DFT results

MoHf2SiC4 [P3m1], point defect Sb_Hf (site 1 of 2), 1 in 8
functional: DFT (LDA)
remark: doubtful
N(E) within ~0.4 eV of E_F: 0.437 states/eV per atom

Al2SbBi [P4mm]
functional: PBE+D3(BJ)
N(E) within ~0.4 eV of E_F: 0.226 states/eV per atom

In3NAsSb [P3m1]
functional: DFT-r2SCAN
N(E) within ~0.4 eV of E_F: 0.151 states/eV per atom

WTaSSe3 [P3m1], point defect Ta_W (q = 0), 24-atom cell
functional: PBE+D3(BJ)
N(E) within ~0.4 eV of E_F: 0.473 states/eV per atom

AlAgTe2 [R-3m], point defect Bi_Te, 1 in 14
functional: DFT (LDA)
N(E) within ~0.4 eV of E_F: 0.368 states/eV per atom

Co5O8 [F-43m], point defect Cu_Co (4-fold site), 1 in 10
functional: DFT (LDA)
remark: doubtful
N(E) within ~0.4 eV of E_F: 0.767 states/eV per atom
near-E_F spin polarization: -45.47 %

Ti3InN4 [Pm-3m]
functional: DFT (LDA)
N(E) within ~0.4 eV of E_F: 0.461 states/eV per atom

PdPtTe4 [P-3m1], point defect Br_Te (next to 3 Pt), 1 in 16
functional: DFT-PBE
N(E) within ~0.4 eV of E_F: 0.451 states/eV per atom

MoSi7C8 [R3m]
functional: GFN1-xTB (tight binding)
N(E) within ~0.4 eV of E_F: 0.129 states/eV per atom

Si4CGe3 [Amm2], point defect H_i (q = 0), 32-atom cell
functional: GFN1-xTB (tight binding)
remark: doubtful: the average over energy may be far from the value at the Fermi level itself, and can even change the other way
N(E) within ~0.4 eV of E_F: 0.173 states/eV per atom

Sn2Si3 [Cm], point defect V_Si (q = 0) (site 1 of 6), 30-atom cell
functional: DFT-PBE
N(E) within ~0.4 eV of E_F: 0.216 states/eV per atom

Sn3SiGe4 [P3m1]
functional: DFT (LDA)
N(E) within ~0.4 eV of E_F: 0.091 states/eV per atom

Heusler MnCo2Si, point defect In_Si, 1 in 8
functional: DFT-PBEsol
N(E) within ~0.4 eV of E_F: 0.403 states/eV per atom
total spin magnetic moment of the cell: 39 μ_B
max. atomic spin moment m_s: 2.879 μ_B

WNbO4 [P-6m2]
functional: DFT (LDA)
remark: doubtful
N(E) within ~0.4 eV of E_F: 0.325 states/eV per atom

In2CTe [R3m], Zn substituting for In (3-fold site), 12.5% Zn
functional: PBEsol+D3
N(E) within ~0.4 eV of E_F: 0.181 states/eV per atom

Ir3Sr2O8 [R-3m]
functional: DFT-PBE
remark: doubtful: the average over energy may be far from the value at the Fermi level itself, and can even change the other way
N(E) within ~0.4 eV of E_F: 0.457 states/eV per atom

GaIn2Sb3 [P3m1], point defect V_In (q = 0) (site 1 of 2), 24-atom cell
functional: DFT-PBEsol
N(E) within ~0.4 eV of E_F: 0.389 states/eV per atom

MoNbS4 [P-3m1], point defect As_S (site 4 of 4), 12.5% As
functional: GFN1-xTB (tight binding)
N(E) within ~0.4 eV of E_F: 0.703 states/eV per atom

NiPtAl14 [Cmmm]
functional: DFT-r2SCAN
N(E) within ~0.4 eV of E_F: 0.333 states/eV per atom
mixing energy relative to NiAl7 and PtAl7 in the C2/m structure: 1.964 meV/atom

MoHfN2 [P-6m2], point defect V_Mo (q = 0), 36-atom cell
functional: DFT-PBEsol
N(E) within ~0.4 eV of E_F: 0.458 states/eV per atom

tetragonal LaC2 [I4/mmm], point defect C_i (q = 0), 24-atom cell
functional: DFT-r2SCAN
N(E) within ~0.4 eV of E_F: 0.329 states/eV per atom

Ti5WC6 [P-1]
functional: DFT-r2SCAN
N(E) within ~0.4 eV of E_F: 0.250 states/eV per atom

SrPtAs [P63/mmc], (11-20) surface, 8.6 Å film
functional: DFT (LDA)
N(E) within ~0.4 eV of E_F: 0.692 states/eV per atom

NbSi2C3 [P3m1]
functional: DFT-PBE
N(E) within ~0.4 eV of E_F: 0.367 states/eV per atom